Calculated properties

Q: What does HSE06 give for the Ir$_{\mathrm{Mg}}$ (q = 0) defect in cubic MgFeIr$_{2}$ (Fm$\bar{3}$m, No. 225) (supercell of 32 atoms)?
A: The DOS near E$_{F}$ (about ±0.4 eV) is 0.258 states/eV per atom, the spin polarization near the Fermi level is 37.50 %, the net spin magnetisation per cell is 35.07 μB and the maximum spin magnetic moment on a single atom is 3.720 μB.

Task: estimate the HSE06 result for MgCd3Hg3Te7 (Cm).
Answer: calculated maximum gap around the Fermi energy 0.843 eV and calculated energy separation between the highest filled and lowest empty states 0.843 eV

Task: estimate the SevenNet-0 (machine-learned potential) result for the Zn$_{\mathrm{Al}}$ defect in tetragonal TiTaAl$_{2}$ (P4/mmm, No. 123) (on 1 of 16 sublattice sites).
Answer: ΔE$_{sub}$ 0.41 eV

Task: estimate the PET-OMat-S (machine-learned potential) result for tetragonal CaCuSn(1 0 0) surface (P4/nmm, No. 129) (8.9 Å thick film).
Answer: γ$_{surf}$ 0.74 J/m2

Q: What does GAM give for a (11$\bar{2}$0) slab of PdNi (≈8-Å-thick layer)?
A: The DOS near E$_{F}$ (about ±0.2 eV) is 1.675 states/eV per atom, the spin polarization near the Fermi level is -80.15 % and the maximum spin magnetic moment on a single atom is 0.874 μB.

Q: What does LDA give for the (11-20) surface of MgZnIn (P-6m2) (6.9 Å film) (remark: doubtful)?
A: The DOS near E$_{F}$ (about ±0.2 eV) is 0.467 states/eV per atom.

Task: estimate the HSE06 result for tetragonal SnMoO$_{4}$(1 1 0) surface (I4$_{1}$md, No. 109) (4.7 Å thick film) (remark: not the ground state).
Answer: ionization potential (IP) 7.30 eV

Task: estimate the HSE06 result for a neutral Mg-on-Zr antisite (12-fold site) in MgZr6N (P-1) (24-atom cell, from the pure elements) (remark: doubtful: it includes the strain energy of another functional's geometry).
Answer: formation enthalpy 0.79 eV